crystal & space group & case & method & remark & result \\
\hline
orthorhombic Mg$_{5}$TeSe$_{4}$ & Immm, No. 71 & - & PBEsol & doubtful & static ε$_{r}$ 20.8 \\
orthorhombic SrCaSnO$_{4}$ & Pmc2$_{1}$, No. 26 & - & rigid-ion Morse (force field) & - & cell volume per atom 14.1 Å³ per atom \\
tetragonal NaAg$_{4}$I$_{5}$ & I4/mmm, No. 139 & - & GFN1-xTB (tight binding) & - & bulk modulus K 51 GPa \\
tetragonal Mg$_{5}$CdZn$_{2}$O$_{8}$ & P4/mmm, No. 123 & P = 10 GPa & PBEsol & - & calculated lowest direct bandgap 2.888 eV \\